DFT results

Task: estimate the HSE06 hybrid DFT result for TaNb3Ti2C3 (P3m1).
Answer: electronic density of states near the Fermi level (within about 0.2 eV) 0.593 states/eV per atom

Q: What does HISS give for MoCuAl (P4/nmm)?
A: The electronic density of states near the Fermi level (within about 0.2 eV) is 0.299 states/eV per atom.

Task: estimate the AM05 result for TiCoSi (P63mc).
Answer: electronic density of states near the Fermi level (within about 0.2 eV) 0.950 states/eV per atom

Q: What does HLE17 give for Ge2C (I41/amd)?
A: The electronic density of states near the Fermi level (within about 0.2 eV) is 0.103 states/eV per atom.

Q: What does DFT (PBEsol) give for LaRuP (P4/nmm)?
A: The electronic density of states near the Fermi level (within about 0.2 eV) is 0.228 states/eV per atom, the arithmetic mean of the Voigt and Reuss shear moduli is 43.21 GPa, the E_Hill is 102.6 GPa, the stiffness matrix element C11 is 204.6 GPa, the stiffness matrix element C12 is 85.72 GPa and the stiffness matrix element C13 is 30.89 GPa.

Q: What does DFT (PBEsol) give for FePdP (P4/nmm)?
A: The electronic density of states near the Fermi level (within about 0.2 eV) is 0.979 states/eV per atom, the arithmetic mean of the Voigt and Reuss shear moduli is 60.28 GPa, the E_Hill is 164.8 GPa, the stiffness matrix element C11 is 288.2 GPa, the stiffness matrix element C12 is 130.0 GPa and the stiffness matrix element C13 is 175.2 GPa.

Q: What does BLYP give for LaCuZnAl2 (I-4m2) (on the lattice of LaAuZnAl2)?
A: The electronic density of states near the Fermi level (within about 0.2 eV) is 0.495 states/eV per atom.

Task: estimate the rev-vdW-DF2 result for LaPtSi3 (I4mm).
Answer: electronic density of states near the Fermi level (within about 0.2 eV) 0.294 states/eV per atom

Task: estimate the r2SCAN meta-GGA result for Li2HfP2 (P-3m1).
Answer: electronic density of states near the Fermi level (within about 0.2 eV) 0.040 states/eV per atom

Task: estimate the TM result for Heusler ScPd2Sn (Fm-3m).
Answer: electronic density of states near the Fermi level (within about 0.2 eV) 0.462 states/eV per atom and average Fermi velocity 5.067 10⁵ m/s

Q: What does DFT (PBEsol) give for MgSnS2 (R-3m) (at 2 GPa)?
A: The electronic density of states near the Fermi level (within about 0.2 eV) is 0.047 states/eV per atom.

Task: estimate the r2SCAN+rVV10 result for Sb4AlP4As (I-4m2).
Answer: electronic density of states near the Fermi level (within about 0.2 eV) 0.331 states/eV per atom

Q: What does MVS give for Al2At3 (I4_1/amd) (remark: doubtful: the k-mesh, or the interpolation on it, may be too coarse)?
A: The electronic density of states near the Fermi level (within about 0.2 eV) is 0.282 states/eV per atom.

Q: What does r2SCAN+rVV10 give for CaAuC2 (Amm2) (on the lattice of CaNiC2)?
A: The electronic density of states near the Fermi level (within about 0.2 eV) is 0.177 states/eV per atom and the average Fermi velocity is 6.052 10⁵ m/s.

Task: estimate the r2SCAN meta-GGA result for NbCo3Si4 (R3).
Answer: electronic density of states near the Fermi level (within about 0.2 eV) 0.804 states/eV per atom

Task: estimate the DFT (PBEsol) result for Ca2AuZn2 (Immm).
Answer: electronic density of states near the Fermi level (within about 0.2 eV) 0.599 states/eV per atom, arithmetic mean of the Voigt and Reuss shear moduli 24.23 GPa, E_Hill 63.22 GPa, directionally averaged bare plasma frequency 4.973 eV, bulk resistivity × MFP, directional mean 12.74 10⁻¹⁶ Ω m² and ν (Hill average) 0.305

Q: What does TM give for ZrPt2 (Immm) (on the lattice of NbPt2)?
A: The electronic density of states near the Fermi level (within about 0.2 eV) is 0.497 states/eV per atom and the average Fermi velocity is 6.075 10⁵ m/s.

Task: estimate the HSE06 hybrid DFT result for Ti3Ni2Ga (P4/mmm) (on the lattice of Sc3Ni2Ga).
Answer: electronic density of states near the Fermi level (within about 0.2 eV) 0.446 states/eV per atom, spin polarization near the Fermi level 19.22 % and largest atomic spin magnetic moment 0.935 Bohr magnetons

Task: estimate the r2SCAN meta-GGA result for HfPtNiSi2 (I-4m2).
Answer: electronic density of states near the Fermi level (within about 0.2 eV) 0.594 states/eV per atom

Q: What does HSE06 hybrid DFT give for C49 ZrSi2 (-3% uniaxial strain along [100])?
A: The electronic density of states near the Fermi level (within about 0.2 eV) is 0.189 states/eV per atom, the strain energy is 10.84 meV atom⁻¹ and the uniaxial stress σ (positive in tension) is -7.059 GPa.

Task: estimate the DFT (PBEsol) result for Sr4As2N (I4/mmm) (remark: doubtful: the average over energy may be far from the value at the Fermi level itself, and can even change the other way).
Answer: electronic density of states near the Fermi level (within about 0.2 eV) 0.699 states/eV per atom

Q: What does MS2 give for TaSi (Immm)?
A: The electronic density of states near the Fermi level (within about 0.2 eV) is 0.210 states/eV per atom and the average Fermi velocity is 3.879 10⁵ m/s.

Task: estimate the rev-vdW-DF2 result for Ru2Al3 (I4/mmm).
Answer: electronic density of states near the Fermi level (within about 0.2 eV) 0.271 states/eV per atom

Q: What does HSE06+D3(BJ) give for Zr2SSeTe2 (P3m1)?
A: The electronic density of states near the Fermi level (within about 0.2 eV) is 0.113 states/eV per atom.